(113) Al2OsRu2Ti surface (space group P4/mmm); r²SCAN; non-dissociative N2 adsorption energy with the r2SCAN functional -1.04 eV
TaAlLaSrO5N (space group Imm2); r²SCAN; E_f -3.10 eV atom⁻¹
Mg5Hg3 (space group P63/mcm); r²SCAN; bulk modulus B_0 47 GPa
NiCaO2 (space group R-3m); r2SCAN+U; computed direct band gap 4.02 eV
Sc5Si4 (space group Pnma); r²SCAN (remark: the magnetic order is undecided); magnetic moment per atom 0.15 μ_B/atom
Mg3BeGa8Te16 (space group P-4); r²SCAN; computed band-gap energy 1.65 eV
AcAsS (space group Pnma); r2SCAN+rVV10; G-modulus 41 GPa; modulus of elasticity in tension 103 GPa
AgZrS2 (space group R3m), no spin; r²SCAN; E_f -1.19 eV atom⁻¹
BiLiSe2 (space group R-3m); r2SCAN+rVV10; ρ 6.50 g cm⁻³; E_compound − E_competing phases -23 meV per atom; cohesive energy (E_coh) 3.21 eV atom⁻¹
(001) SnPt2K surface (space group Pmmn); r²SCAN; WF 2.41 eV
CdTl2O2 (space group R-3m); HSE; computed direct band gap 2.05 eV
Ti4Pb5O13 (space group Pmmn); r2SCAN+rVV10; magnetic moment per atom 0.00 μ_B/atom
Ca3HfP2Se2 (space group Cmmm); r2SCAN+rVV10; E_f -1.78 eV atom⁻¹
Ca4SiTe2 (space group Pnma); r²SCAN; volume 31.4 A^3/atom
(111) SnCd12Hg5Se6S12 surface (space group Cm); r2SCAN+rVV10; E_surf 0.38 J/m^2
CuTa15C8 (space group P3m1), ISPIN = 1; r²SCAN; ρ 14.54 g cm⁻³; cohesive energy (E_coh) 8.23 eV atom⁻¹; density of states at the Fermi level 0.235 per eV per atom
Sr2CaSc2O6 (space group I4/mmm); r²SCAN; E_f -3.38 eV atom⁻¹
(001) GaHf3N surface (space group Cmcm); r²SCAN; E_surf 2.20 J/m^2
SnSr3S4 (space group I-43m), P replacing S; the study of a defect (r2SCAN, against HSE06's band edges, with one trapped carrier's self-interaction removed); energy of formation of the defect with the Fermi energy at the gap centre, in the growth limit that favours it 0.57 eV
AlTaO4 (space group C2/m); r2SCAN+rVV10; E_f -3.25 eV atom⁻¹
iridium(III) sulfate (Ir2(SO4)3) (space group P21/c), (100) surface plane; r²SCAN; E_surf 0.96 J/m^2
Ga3RbTe4 (space group Pbam); r2SCAN+rVV10; E_f -0.61 eV atom⁻¹
AlTbCaTe4 (space group Pnma); r2SCAN+rVV10; ρ 5.02 g cm⁻³; E_compound − E_competing phases 29 meV per atom
Tl2Cd7Te10 (space group C2); r2SCAN+rVV10; ρ 6.13 g cm⁻³; E_compound − E_competing phases 37 meV per atom; cohesive energy (E_coh) 2.46 eV atom⁻¹